crystal	case	method	remark	result
reaction Ru(Me-amd)2* + O* → Ru(Me-amd)* + CH3NC(CH3)(O)NCH3* on Ru(0001)	Me-amd: N,N'-dimethylacetamidinate	optB88-vdW//rev-vdW-DF2	this method puts whole depositions too far uphill	energy change of the surface reaction, each species adsorbed on its own 1.33 eV
AlH$_{2}$* → AlH* + H* on Mo(110)	-	RPBE//rev-vdW-DF2	this method puts whole depositions too far uphill	energy change of the surface reaction, each species adsorbed on its own -0.08 eV
Si(100)-(2×1) surface with every surface dimer terminated by one Cl per atom	etch step (*Ge)2(*GeCl)SiCl + Cl(g) → (*Ge)2SiCl2 + *GeCl• (Cl• breaking the Si-Ge dimer bond, from the Si side; Ge in place of three of the site's Si neighbours), cell area 1.18 nm²	rev-vdW-DF2//r2SCAN+rVV10	not checked against measurements; other bonds change too; without the halogen atom's spin-orbit coupling	reaction energy from the separated reactants to the product -1.70 eV
the reaction CO2* → CO* + O* on Co(0001)	-	r2SCAN+rVV10//rev-vdW-DF2	not checked against measurements	energy change of the surface reaction, each species adsorbed on its own -1.07 eV